We ran r²SCAN on an In atom (bonded to 5 O and 1 H; to 6 O without the defect; 1.92 Å from the defect) at interstitial H (charge -1; as H on metal; nearest metals Zn at 1.6 Å, In at 1.9 Å, Ga at 2.8 Å, In at 2.9 Å and In at 2.9 Å) in amorphous 1:2:1 indium-gallium-zinc oxide (remark: not checked against measurements; a learned potential made the glass; usually not the lowest form at this charge; without the cell's charged background, about 0.2 eV higher per unit of positive charge; with the core hole its sign may differ) and found that its initial-state In 1s binding-energy shift (relative to its element's mean in the defect-free film) is -0.30 eV and its initial-state In 1s binding-energy shift (relative to the same atom without the defect) is 0.10 eV.